Si-terminated IrSi(011) with one Ir atom 3.5 Å below the surface replaced by In, c > a > b cell setting / rev-vdW-DF2 (remark: this method missed its lab check on pure metals; a whole plane shifted sideways, so it may depend on the slab's size) / substitution energy (In taken from gaseous InH3 minus 3/2 H2, Ir returned to solid Ir) -0.39 eV